{"formula": "SrSiS3", "sg": "C2/m", "xc": "r2SCAN shifted to the HSE06 gap", "long-wavelength refractive index": 2.18, "high-frequency dielectric constant ε∞": 4.75, "index of refraction n for 589 nm light": 2.26, "static electronic birefringence": 0.127, "birefringence at a wavelength of 589 nm": 0.148, "constringence": 22}
{"formula": "Y3Si3O10F", "sg": "P21/c", "xc": "r2SCAN shifted to the HSE06 gap", "long-wavelength refractive index": 1.71, "high-frequency dielectric constant ε∞": 2.94, "index of refraction n for 589 nm light": 1.73, "static electronic birefringence": 0.032, "birefringence at a wavelength of 589 nm": 0.034, "constringence": 67}
{"formula": "Fr2LiIr(CN)6", "sg": "Fm-3m", "xc": "r2SCAN shifted to the HSE06 gap", "long-wavelength refractive index": 1.73, "high-frequency dielectric constant ε∞": 3.01, "index of refraction n for 589 nm light": 1.76, "constringence": 41, "threshold energy for direct absorption of 1 per micrometer [eV]": 6.81, "computed absorption onset energy minus bandgap [eV]": 0.39}
{"formula": "PuS2I2", "sg": "C2/m", "xc": "r2SCAN+rVV10 shifted to the HSE06 gap", "long-wavelength refractive index": 2.51, "high-frequency dielectric constant ε∞": 6.30, "index of refraction n for 589 nm light": 2.31, "static electronic birefringence": 0.287, "birefringence at a wavelength of 589 nm": 0.657, "threshold energy for direct absorption of 1 per micrometer [eV]": 1.42}
{"formula": "CsGaSnS4", "sg": "P21/m", "xc": "r2SCAN+rVV10 shifted to the HSE06 gap", "long-wavelength refractive index": 2.12, "high-frequency dielectric constant ε∞": 4.48, "index of refraction n for 589 nm light": 2.20, "static electronic birefringence": 0.192, "birefringence at a wavelength of 589 nm": 0.216, "constringence": 17}
{"formula": "Y3Ag4MnS8", "sg": "C2/m", "xc": "r2SCAN shifted to the HSE06 gap", "long-wavelength refractive index": 2.98, "high-frequency dielectric constant ε∞": 8.87, "index of refraction n for 589 nm light": 2.66, "static electronic birefringence": 0.379, "birefringence at a wavelength of 589 nm": 0.566, "threshold energy for direct absorption of 1 per micrometer [eV]": 0.90}
{"formula": "C2F4 (tetrafluoroethene)", "sg": "P21/c", "xc": "r2SCAN+rVV10 shifted to the HSE06 gap", "long-wavelength refractive index": 1.48, "high-frequency dielectric constant ε∞": 2.19, "index of refraction n for 589 nm light": 1.49, "static electronic birefringence": 0.214, "birefringence at a wavelength of 589 nm": 0.231, "constringence": 54}
{"formula": "GaGeS", "sg": "R-3m", "xc": "r2SCAN+rVV10 shifted to the HSE06 gap", "long-wavelength refractive index": 2.90, "high-frequency dielectric constant ε∞": 8.43, "index of refraction n for 589 nm light": 3.16, "static electronic birefringence": 0.096, "birefringence at a wavelength of 589 nm": 0.086, "threshold energy for direct absorption of 1 per micrometer [eV]": 1.33}
{"formula": "Ba7Cu3H17", "sg": "P31c", "xc": "r2SCAN shifted to the HSE06 gap", "long-wavelength refractive index": 2.09, "high-frequency dielectric constant ε∞": 4.36, "index of refraction n for 589 nm light": 2.22, "static electronic birefringence": 0.002, "birefringence at a wavelength of 589 nm": 0.009, "threshold energy for direct absorption of 1 per micrometer [eV]": 2.91}
{"formula": "RbErCdBr6", "sg": "P-31c", "xc": "r2SCAN+rVV10 shifted to the HSE06 gap", "long-wavelength refractive index": 1.78, "high-frequency dielectric constant ε∞": 3.18, "index of refraction n for 589 nm light": 1.82, "static electronic birefringence": 0.019, "birefringence at a wavelength of 589 nm": 0.023, "constringence": 28}
{"formula": "KIrBeH6", "sg": "P312", "xc": "r2SCAN shifted to the HSE06 gap + spin-orbit coupling", "long-wavelength refractive index": 1.94, "high-frequency dielectric constant ε∞": 3.77, "index of refraction n for 589 nm light": 1.99, "static electronic birefringence": 0.169, "birefringence at a wavelength of 589 nm": 0.194, "constringence": 27}
{"formula": "NaMgTiCl6", "sg": "C2/c", "xc": "r2SCAN+U shifted to the HSE06 gap", "long-wavelength refractive index": 1.75, "high-frequency dielectric constant ε∞": 3.07, "index of refraction n for 589 nm light": 1.79, "static electronic birefringence": 0.037, "birefringence at a wavelength of 589 nm": 0.045, "threshold energy for direct absorption of 1 per micrometer [eV]": 2.87}